First-principles data

r2SCAN+rVV10 run on MoCl6 in No. 229 finished: electron effective mass m* = 2.35 m0
PBE run on BaSnN2C2S2Cl2 in No. 6, +0.8% biaxial strain in the (001) plane finished: electron effective mass m* = 0.87 m0
PBEsol run on Ba2TiOF6 in No. 9, -1.5% uniaxial strain along [010] (remark: doubtful) finished: electron effective mass m* = 5.89 m0
PBEsol run on Pb3ZrHf2O9 in No. 99 finished: electron effective mass m* = 0.32 m0